Calculated properties

[r2SCAN] BaCdZn (space group Pnma): total magnetic moment per atom = 0.0 μB per atom
[PBE] RbPrSe2 (space group R-3m) (remark: 4f moments left out): total magnetic moment per atom = 0.0 μB per atom
[r2SCAN] Li2SiO3 (space group C2/m): total magnetic moment per atom = 0.0 μB per atom
[PBE] MnCr3N4 (space group P-6m2): total magnetic moment per atom = 0.0 μB per atom